Simulation summary

When Zn0.4375Mg0.5625S0.625Te0.375/Hg0.5625Zn0.4375S on MgS(001) is calculated with HSE06 with spin–orbit coupling, the electron barrier from the first layer into the second is -1.55 eV, the hole barrier from the first layer into the second is 0.655 eV, the computed first layer's gap is 2.30 eV and the computed second layer's gap is 1.40 eV.
We ran r2SCAN+rVV10 on TaIrTe₄(001) [Pmn2₁]/CdP₂(100) [Pna2₁] and found that its shortest distance across is 2.86 Å and its interface dipole is -0.0183 eV.
We ran r2SCAN+rVV10 on Si(110) [Fd3̄m]/Cu₃NbS₄(110) [P4̄3m], lattice match 2 and found that its shortest distance across is 2.29 Å.
We ran r2SCAN+rVV10 on YNiSb(110) [F4̄3m]/Rb₂S(110) [Fm3̄m] and found that its work of separation is 0.945 J/m², its shortest distance across is 2.33 Å and its interface dipole is 2.45 eV.